First-principles data

r2SCAN predicts that tetragonal AlCu3 (space group P4/mmm) has a calculated density of 7.478 g/cm3, a ⟨dNN⟩ of 2.556 Å, a unit-cell parameter a of 3.614 Å, a c of 3.699 Å and a mean bond length between the Al site and its 12 nearest neighbours of 2.576 Å. r2SCAN predicts that hexagonal Mo2Si (space group P-62m) has a cell volume per atom of 14.5 Å³/atom.